First-principles data

According to DFT-r2SCAN, V_O with 2 added F near the a-SiO2/a-InGaZnO4 interface (at a depth of 0.3 Å in amorphous SiO2 from interface 1) (remark: one site in one model; not checked against measurements) has a −ΔE for the capture of 2 free F atoms, with q = +1 before and after capture of 8.67 eV and a −ΔE for the capture of 2 free F atoms, with q = 0 before and after capture of 10.08 eV.